Calculated properties

* the reaction RuO(Cp)* → Ru(Cp)* + O* on Ru(10-15): rev-vdW-DF2 (remark: this method missed its lab check) activation energy from the adsorbed reactant 0.12 eV
* the reaction BH2N(CH3)2* → BHN(CH3)2* + H* on Mo(111): rev-vdW-DF2 (remark: this method missed its lab check) activation energy from the adsorbed reactant 0.19 eV, E_TS relative to the gas-phase reactant -1.74 eV